Crystal; Space group; System; Theory; Remark; Result
orthorhombic Pca2_1 Hf0.5Zr0.5O2 with La and Ga on 3.12% and 3.12% of the cation sites and compensating V_O on 1.56% of the O sites; -; stress-free, one quasi-random Hf15Zr15LaGaO63 cell, uniform polarization reversal through the tetragonal structure; r²SCAN; "the same calculation in r2SCAN+rVV10 missed its lab check; the tetragonal structure is distorted; real films switch at far lower fields"; "intrinsic coercive field for forward switching, from the steepest slope of the energy path 16.4 MV/cm; intrinsic coercive field for backward switching, from the steepest slope of the energy path 10.1 MV/cm"
polar Pca2₁ phase of HfO2 with 6.25 cat.% Sr and compensating vacancies on 3.12% of O sites, the Sr filling adjacent cation planes perpendicular to b in turn; -; stress-free, Hf30Sr2O62 cell; r²SCAN; not checked against measurements; orientationally averaged ε∞ 4.59
MoF5* + SiH3* → MoF4* + SiH3F* on Mo3Si(110) (Si termination); -; -; harmonic transition-state theory on r²SCAN+rVV10//rev-vdW-DF2; "the same calculation in rev-vdW-DF2 missed its lab check on barriers; a bond is so stretched that an adsorbate may be little more than its pieces"; log10 of the reverse rate constant in s⁻¹ at 300 °C, per site at unit coverages -0.4
CH2C(ads) → CHC(ads) + H(ads) on Rh(111) at a CO precoverage of 6.0 nm⁻²; -; 1.01 nm² cell; harmonic transition-state theory on optB88-vdW//rev-vdW-DF2; the same calculation in rev-vdW-DF2 missed its lab check on clean surfaces' barriers; "log10 of the forward rate constant in s⁻¹ at 200 °C -0.7; log10 of the forward rate constant in s⁻¹ at 300 °C 1.7; log10 of the forward rate constant in s⁻¹ at 400 °C 3.5; log10 of the reverse rate constant in s⁻¹ at 300 °C, per site at unit coverages 6.1"
gas-phase reaction ZrCl3(NHEt) → ZrCl3 + NHEt; -; -; CCSD(T)//PBE0-D3(BJ); not checked against measurements; BDE at 298 K 400.2 kJ/mol
LiCu2Ge; Fm-3m; r2SCAN structure; PBEsol + Boltzmann transport with a constant relaxation time; the same calculation in r2SCAN missed its lab check on Hall coefficients for a constant mean free path; ordinary low-field Hall coefficient RH at 295 K (negative for electrons) 1.32 ×10⁻¹⁰ m³/C
the reaction BO* → B* + O* on Si-terminated NbSi2(10-12); -; -; optB88-vdW//rev-vdW-DF2; the same calculation in rev-vdW-DF2 missed its lab check; activation energy from the adsorbed reactant 0.62 eV
the reaction CH2CO* → CH2* + CO* on Ru(10-15); -; -; r²SCAN+rVV10//rev-vdW-DF2; "the same calculation in rev-vdW-DF2 missed its lab check; the saddle is mainly another motion than the bond's breaking"; "activation energy from the adsorbed reactant 0.84 eV; transition-state energy referenced to the vapour-phase reactant -1.87 eV"
otherwise H-covered Si(110); -; reaction B2H6(g) → BH3* + BH3(g) (dissociative adsorption) at two bonded surface atoms (bare Si and bare Si), 1.25 nm² cell; r²SCAN+rVV10; "this method missed its lab check on barriers; the products lie above the transition state; the saddle covers only part of the step"; "forward reaction barrier from the adsorbed state 0.23 eV; ΔETS with reactants at infinite separation as reference -0.11 eV; ΔE‡_overall, largest rise from any state to a subsequent one, desorption step included 0.59 eV"
substitutional N at the O site in a-InGaZnO with In:Ga:Zn = 1:4:1; -; at an O site originally bonded to Ga at 1.85 Å, Ga at 1.91 Å, Ga at 2.01 Å; r²SCAN; "a learned potential made the glass; not checked against measurements, and a related check on crystals missed; one site in one model"; transition level (1+/1-) above Ev 1.10 eV
buckled-dimer Si0.5Ge0.5(100)p(2×2) surface without adsorbates; -; "C atom (in C4H12NSi; bonded to 3 H and N; one of 2 alike) of reacted SiMe2(NMe2)2 (split into C4H12NSi (on Ge and Si) and C2H6N (on Si)), coverage 0.82 per nm²"; HSE06 ΔSCF on r²SCAN+rVV10 geometries; "not checked against measurements; one random arrangement of the alloy; other products may be lower"; C 1s XPS chemical shift vs. C bonded to 3 H and one N in gas-phase BDMADMS -0.06 eV
HfO2 (polar orthorhombic, No. 29) doped with Gd on 6.25% of cation sites and F on 3.12% of anion sites; -; stress-free, one quasi-random Hf30Gd2O62F2 cell, single domain, axis 1 the long one and 3 along the polarization as counted from fluorite; r²SCAN+rVV10; not checked against measurements; "piezoelectric coefficient e33 -1.37 C m⁻²; piezoelectric coefficient e31 -1.53 C m⁻²; piezoelectric coefficient e32 -1.37 C m⁻²; piezoelectric coefficient e15 -0.22 C m⁻²; piezoelectric coefficient e24 0.66 C m⁻²"
amorphous In-Ga-Zn oxide (In:Ga:Zn = 2:1:1); -; O atom (neighbours In at 2.05 Å (which has 5 O), Ga at 2.07 Å (5 O), In at 2.24 Å (6 O), In at 2.31 Å (5 O)), defect-free, quenched sample 1, 1 eV broadening, energy scale calibrated to ZnO's measured peak; LAK with a full core hole on r²SCAN geometries; "not checked against measurements; a learned potential made the glass"; "O K-edge absorption cross section at the 1st of 3 peaks 1.16 Mb; O K-edge XAS peak cross-section (peak 2 of 3) 0.88 Mb; O K-edge NEXAFS cross section at the 3rd of 3 maxima 0.40 Mb"
N2 adsorbed on bare Ir(111); -; coverage 0.98 per nm², intact; vdW-DF2; the same calculation in r2SCAN+rVV10 missed its lab check; binding energy to the surface (negative if bound) -0.26 eV
amorphous HfO2 with 6.7 OH per nm²; -; reaction WF6 → WF5* + F*, 1.19 nm² cell, gas at 10 Pa; transition-state theory on HSE06-D3(BJ)//r²SCAN+rVV10; "r2SCAN+rVV10 missed its lab check on sticking probabilities; a higher saddle may lie on the way; includes a rearrangement of the surface; one patch of a glass that a learned potential made; other bonds change too; the product can fall back, so it assumes a further step that takes 1 s"; "log10(r_net / s⁻¹) per site at 150 °C, competing reactions neglected -1.8; log10(r_net / s⁻¹) per site at 250 °C, competing reactions neglected -1.4; log10(r_net / s⁻¹) per site at 350 °C, competing reactions neglected -1.1; log10(r_net / s⁻¹) per site at 450 °C, competing reactions neglected -0.8"
Al(C2H5)3Cl adsorbed on Al-terminated Al3Ta(110); -; -; rev-vdW-DF2; -; "Bader charge on the adsorbate (net) -0.92 e; ΔΦ upon adsorption (1 adsorbate per 1.4 nm²) 0.40 eV; highest unscaled harmonic adsorbate frequency ω_max 3001 cm-1"
ligand redistribution RhF6(g) + Si2H6(g) → RhHF5(g) + SiH3SiH2F(g); -; -; ωB97X-D3(BJ); a species has a lower, rearranged form; "length of the newly formed Rh–H bond in the first product 1.55 Å; Rh-H Mayer BO (bond formed, product 1) 0.82; Hirshfeld atomic charge of rhodium in product 1 0.92 e"
Rh(C2H4)⁺(g) → Rh(g) + C2H4⁺(g); -; -; ωB97M-V//ωB97X-D3(BJ); "not checked against measurements; a ground state's spin is unsure; an atom's spin-orbit lowering may be too small"; ΔE_diss(0 K) 5.04 eV
reaction HSCH2CH2SH(g) → CH2CH2SH(g) + SH(g); -; parent molecule: 1,2-ethanedithiol; CCSD(T)//ωB97X-D3(BJ); not checked against measurements; bond dissociation energy (BDE) at 0 K 3.11 eV
intermediate complex in the ligand exchange WOCl4 + AlH3 → WH(O)Cl3 + AlH2Cl in the gas phase; -; singlet, with both the old and the new bonds; ωB97X-D3(BJ); -; "scissile W–Cl bond distance 2.49 Å; bond order (Mayer) of the W–Cl bond broken on going from reactants to products 0.57; scissile Al–H bond distance 1.67 Å; bond order (Mayer) of the Al–H bond broken on going from reactants to products 0.50; W-H bond distance (bond that forms during the reaction) 1.99 Å; Mayer bond index of the W-H bond that the reaction creates 0.39"
the gas-phase reaction BH2OH → BHOH + H; -; -; ωB97M-V//PBE0-D3(BJ) in PySCF; not checked against measurements; reaction enthalpy at 298 K 438.2 kJ/mol
clean Mo(110); -; "H2O adsorbed on a full inhibitor layer of trimethoxy(propyl)silane (bound by Si(nPr)(OMe)3 → SiC5H13O2* + CH2O* + ½ H2; 2.0 per nm²), 1.54 nm² cell"; rev-vdW-DF2//r²SCAN+rVV10; r2SCAN+rVV10 missed its lab check on layers' densities and losses; molecular adsorption energy (negative if bound) -0.45 eV
Cl adsorbed on clean Ni(111), coverage 6.4 nm⁻²; -; reaction Cl(g) → Cl(surface), 0.62 nm² cell; RPBE//r²SCAN+rVV10; "r2SCAN+rVV10 missed its lab check; its electronic state is in doubt"; mean reaction energy between zero coverage and this coverage -2.96 eV
gaseous MoO(OSiH2OSiH2OH)(OH)Br2; -; -; ωB97X-D3(BJ); -; electric dipole moment 4.05 D
non-polar orthorhombic (Pbcn) HfO2 with Sn on 3.12% of the cation sites and uncompensated vacancies on 1.56% of the O sites; -; stress-free, one quasi-random Hf31SnO63 cell; GGA-PBEsol; not checked against measurements; theoretical band gap Eg (counting any defect levels) 3.14 eV
3C-SiC; F-43m, No. 216; Cr interstitial (Cr_i), in the lowest form on its migration path; r²SCAN; not checked against measurements; triply degenerate eigenvalue of the elastic dipole tensor (q = +1, EF = Ev, > 0 for dilatation of the crystal) 18.1 eV
C; Fd-3m, No. 227; substitutional Tl on the C site at the (111) intrinsic stacking fault, charge -1; r²SCAN; not checked against measurements; E_seg at the site nearest the fault plane, negative for binding -1.138 eV
N-doped tetragonal (P42/nmc) Hf0.5Zr0.5O2 with N on 3.12% of anion sites and charge-compensating O vacancies on 1.56% of O sites; -; stress-free, one quasi-random Hf16Zr16O61N2 cell; DFT-LDA; not checked against measurements; theoretical band gap Eg (counting any defect levels) 3.58 eV
free-standing puckered SnS ML with N at one S site; -; -; rev-vdW-DF2; not checked against measurements; formation energy for q = 0, chemical potentials from N2 gas and α-S 2.60 eV
amorphous In-Ga oxide (In:Ga = 1:1); -; "O atom (bonded to 2 In and 2 Ga; 2.82 Å from the defect) at an O vacancy holding one H (charge +1; as H on metal; the missing O was bonded to 3 In; nearest metals In at 2.0 Å, In at 2.2 Å, In at 2.5 Å, Ga at 3.4 Å and In at 3.4 Å)"; r²SCAN; "such values missed their lab check; a learned potential made the glass"; "¹⁷O QCC (C_Q) 2.63 MHz; EFG tensor asymmetry 0.59"
a shorted capacitor of wurtzite ZnO (0001) between Au(111) electrodes; -; 8 cation planes thick, fcc Au strained to fit the film, abrupt single-domain model; PBEsol in Quantum ESPRESSO on r²SCAN+rVV10 geometries; "not checked against measurements; an electrode reconstructed; carriers spilled into the film in r2SCAN+rVV10, so barriers and fields reflect a pinned band edge, not the interface"; out-of-plane E-field in the film (negative if depolarizing) -2.5 MV/cm
the gas-phase dissociative ionization e⁻ + IrO4 → IrO3 + O⁺ + 2 e⁻; -; -; PBE0-D3(BJ)//ωB97X-D3(BJ); "not checked against measurements; the double hybrid and the other functionals disagree"; 0 K thermochemical threshold energy 16.17 eV